First-principles data

| compound | space group | system | method | remark | result |
|---|---|---|---|---|---|
| amorphous In-Ga-Zn-O (In:Ga:Zn = 2:1:1) | - | In atom (bonded to 6 O; 3.18 Å from the defect) at an O vacancy with one H 2.6 Å away (charge -1; as H on metal; the missing O was bonded to 1 In, 1 Ga and 2 Zn; the metals nearest to the vacant site are Ga at 1.6 Å, In at 1.7 Å, Zn at 2.2 Å, Zn at 2.3 Å and Zn at 3.6 Å) | r2SCAN | such values missed their lab check, which had only other elements; a learned potential made the glass; metals trap two of the electrons, and in HSE06 such forms are almost never as stable as charge +1 | quadrupole coupling C_Q of ¹¹⁵In -219 MHz; field-gradient asymmetry η 0.78 |
| clean (0001) surface of Co | - | reaction WF4* → WF3* + F* (further dissociation; following WF6 → WF5* + F* and then WF5* → WF4* + F*; the grafted W is bonded to five Co of the surface), 0.84 nm² cell | r2SCAN+rVV10 | not checked against measurements | reaction energy 1.33 eV; reaction energy (to the product, at the best site found) 0.85 eV |
| bare (10-10) β-Si3N4 | - | C atom (bonded to 3 H and Si; C-Si 1.86 Å) of intact adsorbed SiMe3Cl, coverage 0.76 per nm² | r2SCAN on r2SCAN+rVV10 geometries | at best metastable, as a reacted form is lower | Bader charge of C (ground state) -0.76 e; Bader charge of C (with the core hole, counting its charge) -1.43 e; adsorbate's gain of Bader electrons with the core hole (which overstates the charge transfer) 0.10 |
| monoclinic zirconium oxide | P21/c | C-for-O substitution next to a F-for-O substitution, charge 0, spin 1/2, on the O site with 4 Zr at a mean 2.21 Å and the O site with 3 Zr at a mean 2.09 Å, about C1 symmetry, nucleus: Zr with 5 O at 2.03 to 2.30 Å, 1 C at 2.20 Å and 1 F at 2.35 Å, 2.2 Å from the atom with the most spin | HSE06 | this charge is never the stable one; the sign means little, as η is near 1 | quadrupole coupling eQVzz/h of ⁹¹Zr -41.3 MHz; field-gradient asymmetry η 0.91 |